Computed values

an unsupported 5-cation-layer HfO2 (010) slab cleaved from the centrosymmetric orthorhombic Pbcn phase (indexed on a 4.9 × 5.7 × 5.2 Å cell, bare) was studied in one-shot HSE06 on r2SCAN+rVV10 orbitals and geometries (remark: not checked against measurements), where its specific surface energy (mean of both faces) equals 1.42 J/m2, its relative energy with the bulk monoclinic (P21/c) phase set to zero equals 516.4 meV per cation and its energy of the parent bulk crystal relative to the bulk monoclinic (P21/c) phase equals 65.4 meV per cation.
a free-standing (-111) slab of monoclinic (P21/c) ZrO2 with 3 cation layers (bare) was studied in r2SCAN+rVV10 (remark: not checked against measurements), where its specific surface energy (mean of both faces) equals 1.36 J/m2, its relative energy with the bulk monoclinic (P21/c) phase set to zero equals 627.9 meV per cation and its magnitude of the vacuum-level offset between the two faces equals 0.00 eV.